Calculated properties

[r2SCAN+rVV10] HgIn4As4Se in R3m: volume = 28.3 Å³/atom
[a search for hops corrected in HSE06 (with a learned potential, which alone relaxed some or all structures)] Hf₂TiO₆ in P4₂/mnm, #136 (remark: here with no correction for the supercell's size): Em(V_O) along the lowest-barrier path (HSE06) = 1.24 eV
[hybrid DFT (HSE06)] Na₂Ni₂C₁₂O₁₂·2H₂O in P2₁/c, #14: theoretical minimum direct band gap = 4.39 eV
[RPBE] NbNiSi in Pnma, #62, (210) surface: RPBE E_ads(H₂S, molecular) = -0.60 eV